Computed values

SBT in Aea2, orthorhombic / r2SCAN / NN Ta–O separation 1.89 angstrom / NN Bi–O separation 2.16 angstrom / NN Sr–O separation 2.66 angstrom
CuCoP2O7 in P1, triclinic / r2SCAN+U / NN P–O separation 1.51 angstrom / NN Cu–O separation 1.91 angstrom / NN Co–O separation 1.96 angstrom
tetragonal BaCu2S2 / r2SCAN / NN Cu–S separation 2.39 angstrom / NN Ba–S separation 3.27 angstrom
SrY2F8 in C2/m, monoclinic / r2SCAN / NN Y–F separation 2.24 angstrom / NN Sr–F separation 2.53 angstrom
ErCrTeO6 in P-31c, trigonal / r2SCAN+U / NN Te–O separation 1.93 angstrom / NN Cr–O separation 1.99 angstrom / NN Er–O separation 2.27 angstrom
BaTa2O3(PO4)2 in R-3m, rhombohedral / r2SCAN / NN P–O separation 1.50 angstrom / NN Ta–O separation 1.88 angstrom / NN Ba–O separation 2.94 angstrom
PbBiO(PO4) in P-1, triclinic / r2SCAN / NN P–O separation 1.54 angstrom / NN Bi–O separation 2.11 angstrom / NN Pb–O separation 2.44 angstrom
barium platinate in P6_3mc, hexagonal / r2SCAN / NN Pt–O separation 2.03 angstrom / NN Ba–O separation 2.76 angstrom
KEuPS4 in Pnma, orthorhombic / r2SCAN+rVV10 / NN P–S separation 2.03 angstrom / NN Eu–S separation 2.94 angstrom / NN K–S separation 3.32 angstrom
Cu2CoSiO5 in C2/m, monoclinic / r2SCAN+U / NN Si–O separation 1.61 angstrom / NN Cu–O separation 1.89 angstrom / NN Co–O separation 2.06 angstrom
SD-Li2PO2N / r2SCAN / NN P–O separation 1.55 angstrom / NN P–N separation 1.63 angstrom / NN Li–O separation 1.95 angstrom
MnAlCr4S8 in F-43m, cubic / r2SCAN / NN Al–S separation 2.30 angstrom / NN Mn–S separation 2.35 angstrom / NN Cr–S separation 2.38 angstrom
dicalcium aluminosilicate in P2_1, monoclinic / r2SCAN / NN Si–O separation 1.60 angstrom / NN Al–O separation 1.71 angstrom / NN Ca–O separation 2.38 angstrom
Ca3SiO4Br2 in P-1 / r2SCAN / NN Si–O separation 1.62 angstrom / NN Ca–O separation 2.23 angstrom / NN Ca–Br separation 3.03 angstrom
2H-LaBr2 in P63/mmc / r2SCAN+rVV10 / NN La–Br separation 3.05 angstrom
Ruddlesden-Popper Rb3Cd2Cl7 / r2SCAN+rVV10 / NN Cd–Cl separation 2.56 angstrom / NN Rb–Cl separation 3.22 angstrom
Ir(SO4)2 in C2/m, monoclinic / r2SCAN+rVV10 / NN S–O separation 1.41 angstrom / NN Ir–O separation 1.97 angstrom
Co2(TeO3)F2 in Pnma / r2SCAN+U / NN Te–O separation 1.87 angstrom / NN Co–O separation 2.03 angstrom / NN Co–F separation 2.09 angstrom
SrBiO2Cl in Cmcm / r2SCAN / NN Bi–O separation 2.19 angstrom / NN Sr–O separation 2.49 angstrom / NN Sr–Cl separation 3.27 angstrom
BaLaAlO4 in P2_12_12_1, orthorhombic / r2SCAN / NN Al–O separation 1.75 angstrom / NN La–O separation 2.39 angstrom / NN Ba–O separation 2.54 angstrom
Sr3CrO5 in I4/mcm, tetragonal / r2SCAN+U / NN Cr–O separation 1.76 angstrom / NN Sr–O separation 2.45 angstrom
CuAlO(AsO4) in P2_1/c, monoclinic / r2SCAN / NN As–O separation 1.68 angstrom / NN Al–O separation 1.75 angstrom / NN Cu–O separation 1.95 angstrom
Sc8N5 in R-3m / r2SCAN / NN Sc–N separation 2.16 angstrom
Cu3TaSe2S2 in Cmm2, orthorhombic / r2SCAN / NN Ta–S separation 2.31 angstrom / NN Cu–S separation 2.33 angstrom / NN Ta–Se separation 2.44 angstrom
Ca2P2Se6 in P21/c / r2SCAN / NN P–Se separation 2.19 angstrom / NN Ca–Se separation 3.01 angstrom
Cu2BeSiSe4 in I-42m, tetragonal / r2SCAN / NN Be–Se separation 2.28 angstrom / NN Si–Se separation 2.32 angstrom / NN Cu–Se separation 2.38 angstrom
NaBa4B3N6 in Im-3m / r2SCAN / NN B–N separation 1.35 angstrom / NN Na–N separation 2.61 angstrom / NN Ba–N separation 2.87 angstrom
LaMnOSe2 in C2/m, monoclinic / r2SCAN / NN Mn–O separation 1.94 angstrom / NN La–O separation 2.41 angstrom / NN Mn–Se separation 2.59 angstrom
LaCuSeS in P2_1/c, monoclinic / r2SCAN / NN Cu–S separation 2.30 angstrom / NN Cu–Se separation 2.48 angstrom / NN La–S separation 2.89 angstrom
LiBaBS3 in P2_1/c, monoclinic / r2SCAN / NN B–S separation 1.82 angstrom / NN Li–S separation 2.42 angstrom / NN Ba–S separation 3.17 angstrom
CuMnInTe3 in Cm, monoclinic / r2SCAN+rVV10 / NN Cu–Te separation 2.56 angstrom / NN Mn–Te separation 2.70 angstrom / NN In–Te separation 2.77 angstrom
SrCaCo(PO4)2 in P-1, triclinic / r2SCAN+U / NN P–O separation 1.52 angstrom / NN Co–O separation 1.99 angstrom / NN Ca–O separation 2.27 angstrom / NN Sr–O separation 2.54 angstrom